First-principles data

Y8ZnSe4S3 (R-3m) by DFT (r2SCAN) → ΔH_f -1.92 eV atom⁻¹
La6AsO12 (#148) by DFT (r2SCAN) → ΔH_f -3.16 eV atom⁻¹
YNiIrSi2 (#119) by DFT (r2SCAN) → ΔH_f -0.99 eV atom⁻¹
Ir2CuGa2 (#127) by DFT (r2SCAN) → ΔH_f -0.26 eV atom⁻¹
Y4AuTe2Se (#10) by r2SCAN+rVV10 → ΔH_f -1.54 eV atom⁻¹
Li7MoO6 (P1) by r2SCAN+U → ΔH_f -2.10 eV atom⁻¹
CaTaGe (#129) by DFT (r2SCAN) → ΔH_f -0.48 eV atom⁻¹
Ti4Ru5In (P4/mmm) by DFT (r2SCAN) → ΔH_f -0.71 eV atom⁻¹
Na3Ag3As2 (R-3m) by DFT (r2SCAN) → ΔH_f -0.35 eV atom⁻¹
Sc4BiAs2 (Cmcm) by DFT (r2SCAN) → ΔH_f -1.16 eV atom⁻¹
ZnInMoO4 (#74) by r2SCAN+U → ΔH_f -1.85 eV atom⁻¹
VFeRh4Zn2 (P4/mmm) by DFT (r2SCAN) → ΔH_f -0.47 eV atom⁻¹
SrMg5Zn2 (Immm) by DFT (r2SCAN) → ΔH_f -0.12 eV atom⁻¹
CsTlMoCl6 (#149) by r2SCAN+U+rVV10 → ΔH_f -1.36 eV atom⁻¹
C30H20Cu4N2O16 (#2) by r2SCAN+rVV10 → ΔH_f -0.41 eV atom⁻¹
Ti2NbZn2 (#2) by DFT (r2SCAN) → ΔH_f -0.10 eV atom⁻¹